Computed values

compound  symmetry  case  functional  remark  result  observed
Cs1 Ge1 I3  P21/m, no. 11  at the lattice parameters of RbGeI3  HSE06@PBE  -  calculated min. direct gap 3.261 eV  unstrained Cs1 Ge1 I3 (R3m): band gap 1.6 eV
Al2 Mg1 O6 Zr1  P4/mmm, no. 123  -  SevenNet-0 (machine-learned potential)  -  G_Hill 105.5 GPa; Hill-averaged Young's modulus 270.2 GPa; elastic stiffness c11 387.1 GPa; elastic stiffness c12 115.8 GPa; elastic stiffness c13 124.1 GPa; elastic stiffness c33 351.6 GPa  -
Cd1 F2  -  2D form  DFT (PBEsol)  doubtful  direction-averaged hole mass m_h (harmonic mean) 1.763 m₀  -
ordered Sn0.5Si0.5C  P3m1, no. 156  -  DFT (PBEsol)  -  D_calc 5.426 g/cm3; average nearest-neighbor distance 1.973 Å; a-axis lattice constant 3.320 Å; c 10.95 Å; average distance from the Sn site to its 4 nearest neighbors 2.115 Å  -
Al1 Cu1 O6 Ti2  R3, no. 146  -2% [1-100] uniaxial strain  DFT (PBE)  -  strain energy per atom 2.858 meV/atom; uniaxial normal stress (compression negative) -4.560 GPa  -
tetragonal BaTiO3  P4mm, no. 99  -  DFT (PBE)  -  D_calc 5.763 g/cm3; average nearest-neighbor distance 2.090 Å; a-axis lattice constant 3.991 Å; c 4.218 Å; minimum distance from Ti to any other atom 1.812 Å  density 6 g/cm³ (perovskite, approximate), a = 3.99, c = 4.03 Å (tetragonal perovskite)
K2MgCrF6  I4/mmm  at 5 GPa  DFT (PBE)  -  V/N 13.3 Å³ per atom  -
Al1 Ga2 In3 N6  P31m, no. 157  -  vdW-DF-cx  -  electron band mass 0.10 m₀  -